Simulation summary

The recoil ejection of NH3 from the surface of rearranged form of amorphous Si3N4 with NH2 and NH, then modified (added HF: 5.2 per nm²) (kick along the outward normal to the group NH3 as a whole, which has no covalent bonds to the surface and whose N lies 2.21 Å below the highest atom, 1.16 nm² cell at 0 K) was studied in r2SCAN (remark: a learned potential made the glass), where its mean N-H bond length within the group before the kick equals 1.02 Å, its N-H distance at its nearest contact with the surface (before the kick) equals 2.05 Å, its Σq_Bader of the group before the kick equals 0.04 e and its initial Bader charge of the N recoil atom equals -1.25 e.